With r2SCAN-D4//ωB97X-D3(BJ), we obtain for the gas-phase dissociative ionization e⁻ + Co(MeCp)2 → Co(MeCp)⁺ + MeCp + 2 e⁻ (remark: not checked against measurements) a 0 K thermochemical threshold energy of 10.55 eV.
With PBE0-D3(BJ)//ωB97X-D3(BJ), we obtain for the gas-phase dissociative ionization e⁻ + GeH3(SMe) → GeH2(SMe)⁺ + H + 2 e⁻ (remark: not checked against measurements) a 0 K thermochemical threshold energy of 10.32 eV.
With PBE0-D3(BJ)//ωB97X-D3(BJ), we obtain for the dissociative attachment process e + AsHBr2 → Br⁻ + AsHBr in the gas phase (remark: not checked against measurements) a 0 K thermochemical threshold energy of -0.64 eV.
With PBE0-D3(BJ)//ωB97X-D3(BJ), we obtain for the gas-phase dissociative electron attachment e⁻ + InMeI → InMe⁻ + I (remark: not checked against measurements) a 0 K thermochemical threshold energy of 1.57 eV.
With PBE0-D3(BJ)//ωB97X-D3(BJ), we obtain for the gas-phase dissociative ionization e⁻ + BHBr → BBr + H⁺ + 2 e⁻ (remark: not checked against measurements) a 0 K thermochemical threshold energy of 16.58 eV.
With ωB97M-V//ωB97X-D3(BJ), we obtain for the gas-phase dissociative electron attachment e⁻ + Ni(CO)(PMe3) → Ni(CO)⁻ + PMe3 (remark: not checked against measurements) a 0 K thermochemical threshold energy of 1.43 eV.
Calculations on the gas-phase dissociative electron attachment e⁻ + MgEt2 → MgEt⁻ + C2H5 with PBE0-D3(BJ)//ωB97X-D3(BJ) (remark: not checked against measurements) yield a 0 K thermochemical threshold energy of 1.35 eV.
Calculations on dissociative electron ionisation of an isolated Mn(CO)3 molecule into Mn(CO)2⁺, neutral CO and 2 outgoing electrons with PBE0-D3(BJ)//ωB97X-D3(BJ) (remark: not checked against measurements) yield a 0 K thermochemical threshold energy of 7.61 eV.
With PBE0-D3(BJ)//ωB97X-D3(BJ), we obtain for the H⁻ + Rh channel in DEA to gaseous RhH (remark: not checked against measurements; a ground state's spin is unsure; an atom's spin-orbit lowering may be too small) a 0 K thermochemical threshold energy of 2.22 eV.
With ωB97M-V//ωB97X-D3(BJ), we obtain for the H-loss channel forming WHF⁻ in DEA to gaseous WH2F (remark: not checked against measurements; a ground state's spin is unsure) a 0 K thermochemical threshold energy of 1.82 eV.
Calculations on the gas-phase electron-impact dissociative ionization SiOFBr + e⁻ → O⁺ + SiFBr + 2e⁻ with B2GP-PLYP-D3(BJ)//ωB97X-D3(BJ) (remark: not checked against measurements) yield a 0 K thermochemical threshold energy of 19.05 eV.
With CCSD(T)//ωB97X-D3(BJ), we obtain for dissociative electron ionisation of an isolated AlH2(NCO) molecule into AlH2⁺, neutral NCO and 2 outgoing electrons (remark: not checked against measurements) a 0 K thermochemical threshold energy of 12.46 eV.
Calculations on the H-loss channel forming SiBr⁻ in DEA to gaseous SiHBr with CCSD(T)//ωB97X-D3(BJ) (remark: not checked against measurements) yield a 0 K thermochemical threshold energy of 1.72 eV.
With PBE0-D3(BJ)//ωB97X-D3(BJ), we obtain for dissociative electron ionisation of an isolated HfCl(OH)2 molecule into HfCl(OH)⁺, neutral OH and 2 outgoing electrons (remark: not checked against measurements) a 0 K thermochemical threshold energy of 12.47 eV.
Calculations on the gas-phase dissociative electron attachment e⁻ + Ge(OMe) → Ge + OCH3⁻ with PBE0-D3(BJ)//ωB97X-D3(BJ) (remark: not checked against measurements; an atom's spin-orbit lowering may be too small) yield a 0 K thermochemical threshold energy of 2.17 eV.
Calculations on the gas-phase ion-pair formation e⁻ + AlH2(NEtMe2) → AlH2⁻ + NEtMe2⁺ + e⁻ with PBE0-D3(BJ)//ωB97X-D3(BJ) (remark: not checked against measurements) yield a 0 K thermochemical threshold energy of 7.63 eV.